Compound; Symmetry; Case; Functional; Remark; Result
K2CdN12; No. 12; -; PBEsol; -; "unit-cell parameter a 15.15 Å; lattice parameter b 3.757 Å; c 8.950 Å"
Sr2MnO3F; P4/nmm; (100) surface, 5.7 Å film; optB88-vdW; not the ground state; total magnetic moment per atom 0.57 Bohr magnetons per atom
ScAuZnIn(110) slab; No. 216; thickness t = 7.0 Å; optB88-vdW; doubtful: it includes the strain energy of another functional's geometry; γ_surf 0.99 J m⁻²
Pd5Ag4Zn; No. 123; -; PBEsol; -; bulk modulus K 157 GPa
Fe9Al15O32; C2/m; -; HSE06; not the ground state; maximum atom-resolved spin moment 4.097 Bohr magnetons
orthorhombic perovskite CaVO3(100) slab; -; thickness t = 8.0 Å; r2SCAN; -; workfunction 4.08 eV
beta1-potassium hexafluorouranate(IV); -; substitutional Ca on the K site (Ca_K), dopant: Ca, 16.7%; PBEsol; -; "net μ_spin per cell 7 Bohr magnetons; maximum atom-resolved spin moment 1.929 Bohr magnetons"
InGaS2; I4/mcm; -; HSE06; -; theoretical E_gap 0.49 eV
Ca2LaGa6; P6/mmm; (10-10) surface, 12.7 Å film; HSEsol; -; average DOS within approximately ±0.2 eV of the Fermi level 0.639 states/eV per atom
half-Heusler ScRhTe; -; substitutional Co on the Rh site (Co_Rh), 1 of 8 replaced; PBEsol; -; "theoretical width of the largest electronic gap close to EF 0.663 eV; theoretical energy of the lowest unoccupied state relative to the highest occupied state 0.663 eV"
Na3Ba3AsSb2(10-10) slab; No. 189; thickness t = 7.2 Å; PBEsol; -; ionization potential 2.95 eV
NiCu6Ru2; No. 71; -; PBEsol; -; mean atomic volume 11.8 Å³/atom
Ni3Ga2Al; P-3m1; -; r2SCAN+rVV10; -; average DOS within approximately ±0.2 eV of the Fermi level 0.416 states/eV per atom
Lu2ZrO5; No. 63; -; HSE06; -; ΔHf -3.66 eV per atom
Ni2AuIn2; P3m1; neutral Au vacancy (11-fold site), 30-atom cell; v2-sregTM; -; average DOS within approximately ±0.4 eV of the Fermi level 0.613 states/eV per atom
Rb2CaSn2Se4(100) slab; No. 12; thickness t = 7.7 Å; LAK; -; E_vac − E_CBM 2.86 eV